[HSE] RbTmW2O8 in P-1 (remark: 4f moments left out): net magnetic moment μ = 0.0 Bohr magnetons per atom
[r²SCAN] La2GaN3 in C2/c, neutral vacant N site: change in net spin moment caused by a single vacancy = 1 μ_B
[HSEsol] Mg4Cd8Zn3BeTe16 in I-4: E_f = -0.7 eV atom⁻¹
[r²SCAN] KCu2VS4 in Ama2: crystal density = 3.24 g/cm3, signed distance to the hull of all other phases (positive above) = -4 meV atom⁻¹, atomization energy per atom = 4.11 eV atom⁻¹